Computed values

At the DFT-r2SCAN level, the 119Sn Mössbauer spectrum of La4IrSn2 (space group C2/m) shows a δ(Sn) relative to CaSnO<sub>3</sub> or SnO<sub>2</sub> of 1.94 mm/s, a ΔE<sub>Q</sub>(Sn) of -1.57 mm/s, a tin electric field gradient (V<sub>zz</sub>) of 18.9 ×10²¹ V/m² and an asymmetry parameter η of the Sn EFG tensor of 0.13.